Calculations on an O atom (bonded to 1 In, 1 Ga and 2 Zn at 1.86 to 2.29 Å) in low-density non-crystalline InGaZnO4 (mass density 5.53 g/cm³) (quenched, defect-free, sample ID 5) with r²SCAN (remark: such values missed their lab check; a learned potential made the glass) yield a ¹⁷O quadrupolar coupling constant C_Q of -3.15 MHz and a η (EFG) of 0.65.